DFT results

Within LAK + Boltzmann transport with a constant mean free path, Nb6Zn7 [R-3m] (r2SCAN structure) (remark: the same calculation in r2SCAN missed its lab check) is found to have a normal Hall coefficient at 295 K (low field along a, negative for n-type conduction) of 5.58 ×10⁻¹⁰ m³/C, an ordinary Hall coefficient R0 in the low-field limit (T = 295 K, H ∥ c, negative for electrons) of -25.3 ×10⁻¹⁰ m³/C and a directional mean of the ordinary Hall coefficient for ωcτ ≪ 1 at 295 K (RH < 0 for electrons) of -4.70 ×10⁻¹⁰ m³/C.

Within DFT-r2SCAN, a-InGaZnO4 with interstitial F (at a site where it rests at charge -1 as a fluoride ion, with F bonded to Ga at 2.02 Å, In at 2.22 Å, Zn at 2.29 Å, Fermi level at the conduction band minimum, against ½F2) (remark: a learned potential made the glass; not checked against measurements; one site in one model) is found to have a formation energy in charge state -1 of -2.80 eV.

SiH2F2 adspecies on the Si termination of NiSi2(111) was studied in r²SCAN+rVV10//rev-vdW-DF2 (remark: the same calculation in rev-vdW-DF2 missed its lab check on binding energies), where its adsorption free energy in the harmonic approximation at 200 °C and 10 Pa equals 0.85 eV, its adsorption free energy in the harmonic approximation at 300 °C and 10 Pa equals 1.06 eV and its adsorption free energy in the harmonic approximation at 400 °C and 10 Pa equals 1.27 eV.

Within DFT (LDA), TiO2 in the anatase structure with Ti-site substitution of 1 Hf per 16 f.u. (stress-free, space group P-4m2, the ideal anatase cell's axes a ≤ b) (remark: the same calculation in r2SCAN+rVV10 missed its lab check) is found to have a wavenumber of the soft transverse optical phonon polarised along a of 237 cm-1, a frequency of the b-polarised soft phonon of 237 cm-1, a soft TO mode frequency for E ∥ c of 334 cm-1, a soft-mode share of the a-axis lattice permittivity of 0.64, a ratio of the soft-mode dielectric strength to the ionic permittivity along b of 0.64 and a soft-mode dielectric strength normalised to the sum over all polar phonons (E ∥ c) of 0.57.

Within ωB97M-V//ωB97X-D3(BJ), the gas-phase dissociation ZnEtCl → ZnCl + C2H5 (remark: not checked against measurements) is found to have a bond dissociation energy (BDE) at 0 K of 2.95 eV.

Within B2GP-PLYP-D3(BJ)//ωB97X-D3(BJ), Cl atom elimination upon electron attachment to isolated SiCl(NH3) yielding Si(NH3)⁻ as fragments held weakly together (remark: not checked against measurements) is found to have a thermochemical threshold at 0 K of 3.72 eV.

Within r²SCAN+rVV10, Cu_1 on W(110) is found to have a shortest distance to an W atom at the most stable adsorption site of 2.49 Å, a vertical distance above the outermost atom of the clean surface, at the minimum-energy site of 1.88 Å, a net Bader charge at the lowest-energy adsorption site of -0.23 e and an abs(ms) of the adatom from Hirshfeld partitioning, lowest-energy adsorption site of 0.00 μ_B.

Within ωB97M-V//ωB97X-D3(BJ), the vapor-phase conversion of RuF5 and AlH(CH3)2 into RuHF4 and Al(CH3)2F by exchange of ligands (remark: not checked against measurements) is found to have a ΔH_rxn at 298 K of -289.7 kJ/mol, a ΔrG(100 °C, 1 bar) of -291.7 kJ/mol, a ΔrG(200 °C, 1 bar) of -292.1 kJ/mol, a ΔrG(300 °C, 1 bar) of -292.4 kJ/mol and a ΔrG(400 °C, 1 bar) of -292.7 kJ/mol.

Within B3LYP-D4/C-PCM, the third transition state for Hf–O bond cleavage in Hf(OH)3-OHf(OH)3 (HfO2 cluster model) by H2SO4 in water (3 further explicit waters, etchant at 1 mol/L, its parts already together, a path on which the metal first binds the new group; at this point: Hf-O breaks) is found to have a length of the Hf–O bond to the leaving group of 3.138 Å and a magnitude of the unstable-mode frequency of 65 cm-1.

the gas-phase dissociative ionization e⁻ + SiF2(NHMe) → SiF(NHMe) + F⁺ + 2 e⁻ was studied in B2GP-PLYP-D3(BJ)//ωB97X-D3(BJ) (remark: not checked against measurements), where its thermochemical threshold at 0 K equals 21.86 eV.

Within DFT (LDA), antipolar orthorhombic (Pbca) ZrO2 with Mo on 12.5% of the cation sites and compensating vacancies on 6.25% of the cation sites (stress-free, one quasi-random Zr26Mo4O64 cell) (remark: not checked against measurements) is found to have an energy relative to the polar orthorhombic Pca2_1 phase of 1.7 meV per formula unit.

An O atom (bonded to Ru, and to Zr of the surface; one of 2 alike) of intact adsorbed RuO4 on hydroxylated monoclinic ZrO2(-111) surface (4.5 bridging OH/nm²) (coverage 0.75 per nm²) was studied in r²SCAN ΔSCF on r²SCAN+rVV10 geometries (remark: not checked against measurements; a bond of the surface opens), where its initial-state contribution to the O 1s core-level shift relative to O bonded to Ru in gas-phase RuO4 equals -1.84 eV.